Calculated properties

Compound & Symmetry & Theory & Result \\
\hline
K$_2$PdH$_5$ & I4/mmm & DFT (r2SCAN) & density 2.44 g/cm³; energy above competing phases 21 meV/atom; cohesive energy 2.49 eV/atom \\
Sr$_2$PdAg$_3$ & Cm & DFT (r2SCAN) & density 6.82 g/cm³; energy above competing phases 18 meV/atom; cohesive energy 3.08 eV/atom; states at Fermi level 0.37 per eV per atom \\
hafnium carbodiimide & Pn-3m & r²SCAN+rVV10 & density 2.10 g/cm³; energy above competing phases 255 meV/atom; cohesive energy 6.33 eV/atom \\
ordered Mg$_{0.75}$Zn$_{0.25}$O & I4/mmm & DFT (r2SCAN) & density 4.46 g/cm³; energy above competing phases 22 meV/atom; cohesive energy 4.86 eV/atom \\
Heusler LuPd$_2$In & - & DFT (PBEsol) & density 11.54 g/cm³; states at Fermi level 0.46 per eV per atom \\
LiCa2ScC4 & Immm & DFT (r2SCAN) & density 2.67 g/cm³; cohesive energy 5.21 eV/atom; states at Fermi level 0.379 per eV per atom \\
PdAu$_3$Zn$_4$ & Im-3m & DFT (r2SCAN) & density 13.11 g/cm³; energy above competing phases 8 meV/atom; cohesive energy 2.85 eV/atom; states at Fermi level 0.26 per eV per atom \\
RbInClF$_3$ & Cmcm & DFT (r2SCAN) & density 3.76 g/cm³; energy above competing phases 61 meV/atom; cohesive energy 3.77 eV/atom \\